Computed values

formula; space group; method; result
monoclinic LaS4ScY2; P2/m; r²SCAN; heat of formation -2.21 eV/atom
monoclinic As2P; C2/m; r2SCAN+rVV10; "G 15.6 GPa; elastic modulus 38.3 GPa; negative ratio of transverse to axial strain 0.23; density ρ 3.90 g cm⁻³; inverse volume compressibility 16.0 GPa; universal elastic anisotropy index 6.9"
tetragonal Al2CoIr2NiV2; P-4m2; r²SCAN; "V 3d PDOS at EF (states/eV/V atom) 1.19; Co 3d PDOS at EF (states/eV/Co atom) 0.11; Ni 3d PDOS at EF (states/eV/Ni atom) 0.82; Ir 5d PDOS at EF (states/eV/Ir atom) 0.24; Al 3p PDOS at EF (states/eV/Al atom) 0.096"
trigonal CoF6HgNi; P-31c; r2SCAN+U; Curie–Weiss temperature -6.1 K